{"compound": "zinc-blende GeSi", "space_group": "F-43m", "system": "Ir on Si's site, ordered model, charge +1", "method": "r²SCAN + T-matrix", "remark": "not checked against measurements; the real, disordered material conducts heat much less well", "lowest resonant phonon-scattering frequency, sharp or broad, from the scattering phase shifts [THz]": 2.1}
{"compound": "transition state for the protolysis reaction PtCl2(CO)2 + CH3C(O)OH → Pt(CH3C(O)O)Cl(CO)2 + HCl in the gas phase", "system": "2-step reaction in the singlet state, step 1", "method": "ωB97X-D3(BJ)", "magnitude of the imaginary vibrational frequency [1/cm]": 62, "q_Hirshfeld (first reactant fragment) [e]": -0.07}
{"compound": "non-crystalline Ga-Zn oxide of metal composition Ga:Zn = 2:1", "system": "O atom (bonded to 2 Ga and 1 Zn; 2.95 Å from the defect) at an O vacancy holding two H (charge 0; as two H on metals; the missing O was bonded to 2 Ga and 1 Zn; nearest metals Ga at 1.7 Å, Ga at 1.9 Å, Zn at 2.0 Å, Zn at 3.0 Å and Ga at 3.1 Å)", "method": "LAK on r²SCAN geometries", "remark": "such values missed their lab check; a learned potential made the glass", "NQCC C_Q for ¹⁷O [MHz]": 4.99}
{"compound": "W(110) with no preadsorbed species", "system": "band of the C-C stretch of CH bonded to two C and W (mixed with the bend of CH bonded to two C and W; the higher in wavenumber of 2 such; 2 modes per cell) at the reacting site after the step RuCp2 → Ru(C5H5)* + C5H5*, in-plane cell area of 1.1 nm²", "method": "PBEsol", "remark": "such values missed their lab check in r2SCAN+rVV10; the product may have lower forms", "intensity-weighted ⟨ν̃_harm⟩ [1/cm]": 1191}
{"compound": "the gas-phase protolysis SiHI2CH3 + HI → SiHI3 + CH4", "method": "transition-state theory with Eckart tunneling on ωB97M-V//ωB97X-D3(BJ)", "remark": "this method missed its lab check on rates", "log10 of the high-pressure-limit rate constant (cm³ molecule⁻¹ s⁻¹) at 100 °C": -40.8, "log10 of the high-pressure-limit rate constant (cm³ molecule⁻¹ s⁻¹) at 200 °C": -35.1, "log10 of the high-pressure-limit rate constant (cm³ molecule⁻¹ s⁻¹) at 300 °C": -31.3, "log10 of the high-pressure-limit rate constant (cm³ molecule⁻¹ s⁻¹) at 400 °C": -28.6}
{"compound": "bare Si(100), with buckled dimers (p(2×2))", "system": "band of the Si-N stretch of N bonded to two C and Si (mixed with the N-C stretch of CH3 bonded to N; one mode per cell) at the reacting site after the step Hf(NEtMe)4 → Hf(NEtMe)3* + NEtMe*, 1.2 nm² cell", "method": "PBEsol", "remark": "the product may have lower forms", "average length of the bonds undergoing the stretching vibration [angstrom]": 1.750}
{"compound": "zinc(II) oxide (ZnO)", "system": "Re at the Zn position (Re_{Zn}), minimum-energy configuration at every charge state", "method": "HSEsol", "remark": "not checked against measurements", "relaxation volume at charge +3, Fermi level at the top of the valence band [Å^3]": 17.2, "relaxation volume in charge state +3 with the Fermi level at the conduction band minimum [Å^3]": 24.3, "∂E^f/∂ε_biax, (001) plane, tensile ε > 0, q = +3, E_F = VBM [meV/%]": -266, "linear coefficient of E_f(ε) for uniaxial stress in the [100] direction, ε > 0 in tension, charge state +3, ε_F at the VBM [meV/%]": -73}
{"compound": "gallium(III) arsenide (GaAs)", "system": "O–Zn defect pair (O_{As}–Zn_{Ga}), C3v-symmetric defect, net charge 0", "method": "r2SCAN", "mean bond length d_O–Ga from the defect O to its 3 nearest Ga atoms (64-atom host supercell, 1×1×1 k-mesh) [angstrom]": 2.023, "total spin moment m_spin [μB]": 0}
{"compound": "amorphous Zn2SiO4", "system": "reaction Zn-O + H2 → Zn-H + H-O of one molecule with one Zn-O bond, at one 3.4 Å bond picked for a low transition state, with the attacked Zn bonded to 3 O, and the leaving O to 1 Si and 1 Zn at angles of 107° and 120° to the bond", "method": "r²SCAN+rVV10", "remark": "a learned potential made the glass; other bonds change too; counted from a lower form of the glass", "ΔZPE of the pre-reaction complex (vs. free molecule + bare glass) [eV]": 0.13}
{"compound": "(01-12) face of α-AlF3 after addition of one AlF3 formula unit", "system": "ligand transfer F* + Zn(CH3)2 → CH3* + ZnF(CH3), which hands CH3 to the added Al atom (originally bonded to 5 F), surface area of 1.92 nm² per cell", "method": "r²SCAN+rVV10", "bond length of the newly formed C–Al bond in the product state [angstrom]": 1.91}
{"compound": "polar orthorhombic (Pca21) Hf0.25Zr0.75O2 with Al on 6.25% of the cation sites and compensating vacancies on 1.56% of the O sites", "system": "stress-free, one quasi-random Zr23Hf7Al2O63 cell, single domain, axis 1 the long one and 3 along the polarization as counted from fluorite", "method": "HSE06", "remark": "not checked against measurements; functionals disagree widely", "piezo coefficient d33 [pm/V]": -1.0, "substrate-clamped piezoelectric response d33,f along c [pm/V]": -2.78}
{"compound": "reaction Hf(CH3O)(MeCp)2N* + H* → Hf(MeCp)2N* + CH3OH* on Hf/N-terminated HfN(100)", "method": "harmonic transition-state theory on optB88-vdW//rev-vdW-DF2", "remark": "the same calculation in rev-vdW-DF2 missed its lab check on barriers; a much lower path may exist", "log10 of the forward reaction rate per site in s⁻¹ at unit coverages and 200 °C": -18.1, "log10 of the forward reaction rate per site in s⁻¹ at unit coverages and 300 °C": -12.7, "log10 of the forward reaction rate per site in s⁻¹ at unit coverages and 400 °C": -8.9}
{"compound": "(10-10)-oriented LaCl3 surface", "system": "top La atom (originally bonded to 8 Cl) carrying 3 OCH3 (the surface has 3 Cl fewer), surface area of 1.96 nm² per cell", "method": "r²SCAN+rVV10", "remark": "a state may be metastable", "La Bader charge [e]": 2.18, "overall QTAIM (Bader) charge of the ligands [e]": -2.10, "La atom outward displacement [angstrom]": -0.10, "shortest La–surface bond length [angstrom]": 2.88, "remaining back-bond count of the La atom to the surface": 5}
{"compound": "cubic aluminium (Al)", "space_group": "Fm-3m, cubic", "system": "zinc replacing aluminum at the 60-degree (1/2)⟨110⟩ dislocation, b = 1/2⟨110⟩, line direction ⟨110⟩, slip plane (111), defect spacing of 8.5 Å along the line", "method": "RPBE on PBEsol geometries", "remark": "the same calculation in r2SCAN missed its lab check", "segregation energy to the dislocation, sign chosen so that positive means attraction [eV]": 0.06}
{"compound": "non-crystalline HfOF2", "system": "ligand transfer F* + SiCl2(CH3)2 → Cl* + SiFCl(CH3)2, which hands Cl to a top Hf atom (originally bonded to 6 F), surface area of 1.39 nm² per cell", "method": "RPBE//r²SCAN+rVV10", "remark": "not checked against measurements; one site of one small amorphous model", "adsorption energy before reaction (negative if bound) [eV]": 0.13, "energy change of reaction, separated reactants to products after desorption [eV]": -0.11, "reaction energy before product desorption, relative to the separated reactants [eV]": 0.31, "E_des of the gaseous product [eV]": -0.42}
{"compound": "isolated Rh(ads) at step B (triangular microfacet) of Ag(111)", "method": "PBEsol", "remark": "the adatom is metastable, as it's lower once it enters or rearranges the surface", "E(step foot) − E(terrace) [eV]": -1.051}